Simulation summary

- wurtzite AlN with Be on 25% of the cation sites and Ti on 25% of the cation sites, stress-free, one quasi-random Al24Be12Ti12N48 cell, single domain: DFT (LDA) (remark: not checked against measurements; linear only in small strains) piezoelectric constant e33 3.58 C/m², piezoelectric constant e31 -0.48 C/m², piezoelectric constant e15 -0.06 C/m², e31,f -3.00 C/m²
- monoclinic (P21/c) HfO2, clamped to the polar phase's (001) plane at -3% biaxial strain, in its own lowest orientation: r2SCAN+rVV10 calculated density 10.624 g/cm3, effective polar-mode frequency 371 cm^-1